Simulation summary

Within r2SCAN, LiPd₂Sn (Fm-3m) is found to have a real part of the relative permittivity at 633 nm of -7.4 and an imaginary part of the dielectric function at 633 nm of 4.2.
Within r2SCAN, HoMn₂ (Fd-3m) is found to have a real part of the relative permittivity at 633 nm of -2.6 and an imaginary part of the dielectric function at 633 nm of 16.
Within r2SCAN, Cr₂FeNi (Pmmm) is found to have a real part of the relative permittivity at 633 nm of 5.5 and an imaginary part of the dielectric function at 633 nm of 37.
Within r2SCAN, TiNiPdAu (I-4m2) is found to have a real part of the relative permittivity at 633 nm of 6.8 and an imaginary part of the dielectric function at 633 nm of 29.